Calculated properties

Formula; Case; Method; Result
gaseous SiH2(AsH3); name: (arsine)dihydridosilicon; ωB97X-D3(BJ); "distance from central Si to ligand H 1.522 Å; interatomic distance d(Si-As) 2.411 Å; angle between the Si–As and Si–H bonds 85 degrees; θ_H-Si-H 94 degrees"
second intermediate in the aqueous cleavage of the Si-H bond of Si(OSiH3)3-H (a cluster model of silicon's native oxide) by H2F3⁻; "3 further explicit waters, etchant at 1 mol/L, associative path; at this point: adduct"; B3LYP-D4/C-PCM; silicon–hydrogen separation along the bond to the leaving group 1.507 Å
the second transition state in the aqueous cleavage of the Si-H bond of SiH(SiH3)2-H (a cluster model of silicon) by two HF; "3 further explicit waters, etchant at 1 mol/L, its parts already together, associative path; at this point: Si-H breaks and H transfer"; B3LYP-D4/C-PCM; "silicon–hydrogen separation along the bond to the leaving group 1.748 Å; imag. freq. (abs. value) 864 cm⁻¹"
gaseous SiHF2Cl⁺; doublet, cation of: chlorodifluorosilane; ωB97X-D3(BJ); "interatomic distance d(Si-H) 1.453 Å; distance from central Si to ligand F 1.548 Å; interatomic distance d(Si-Cl) 2.296 Å; smallest ∠(Cl–Si–F) 95 degrees; largest Cl–Si–F bond angle 99 degrees; angle between the Si–Cl and Si–H bonds 106 degrees"